Calculated properties

gaseous Hf(OSi(OSiH3)2(cyclo[CHCHCHCHCH]))Cl3 by ωB97X-D3(BJ) => dipole moment μ 3.51 D